Simulation summary

formula, system, functional, remark, log10 of the pre-exponential factor for the reaction from the adsorbed state in s⁻¹ at 250 °C, "log k (base 10, k in s⁻¹) for the surface reaction from the adsorbed state at 250 °C"
W(110) (clean surface), "reaction Hf(NMe2)4 → C8H23HfN4* + H* (by C-H scission; Hf(NMe2)4 = tetrakis(dimethylamido)hafnium) at a full inhibitor layer of aniline (bound by aniline → C6H6N* + ½ H2; 2.7 per nm²), surface cell area 1.48 nm², p = 10 Pa", transition-state theory on r2SCAN+rVV10, "not checked against measurements; an unconfirmed saddle; the inhibitors move aside, over an unknown barrier; with estimated vibrations", 8.5, 0.8